| formula | space group | method | atomic volume [Å³/atom] |
|---|---|---|---|
| Mg₂LaCa | P4/mmm, no. 123 | r²SCAN | 31.6 |
| IrAlFeO₆ | P3̄1c, no. 163 | r²SCAN+U | 10.0 |
| CdCuBr₄ | P2₁/c, no. 14 | r²SCAN+U+rVV10 | 26.5 |
| RuY₆Cl₁₀ | P1̄, no. 2 | r²SCAN+rVV10 | 27.1 |
| TcCe₃I₃ | P2₁/m, no. 11 | r²SCAN+rVV10 | 35.0 |
| Bi₂Zr₆Te | Amm2, no. 38 | r²SCAN | 23.5 |
| In₆Ho₁₁Si₄ | I4/mmm, no. 139 | r²SCAN | 24.8 |
| Sn₂InPt₂ | P6₃/mmc, no. 194 | r²SCAN | 21.5 |
| Ga₃ZnLa₃ | C2/m, no. 12 | r²SCAN | 25.6 |
| RbPaWO6 | Imma | r²SCAN | 17.6 |
| GaAu₆Mn₂ | P4₂/mnm, no. 136 | r²SCAN | 16.8 |
| Rh₂MgSc | P4/mmm, no. 123 | r²SCAN | 15.6 |